## VCr₂Mn (F4̄3m, No. 216)
r²SCAN+rVV10 results
remark: doubtful
density of states N(E) averaged over approximately EF ± 0.2 eV: 0.208 states/eV per atom
Fermi-surface average of vF: 3.617 10⁵ m/s
highest spin magnetic moment among all atomic sites: 2.790 μB

## W₃ReSe₄Te₄ (Imm2, No. 44)
HSE06+D3(BJ) results
density of states N(E) averaged over approximately EF ± 0.4 eV: 0.158 states/eV per atom

## Y6Se2S3 (C2/m), Lu substituting for Y (next to 6 S), 1 in 18
DFT-PBEsol results
density of states N(E) averaged over approximately EF ± 0.4 eV: 0.587 states/eV per atom

## TiRh2Co (C2/m)
PET-OMat-S (machine-learned potential) results
volume: 13.4 Å^3/atom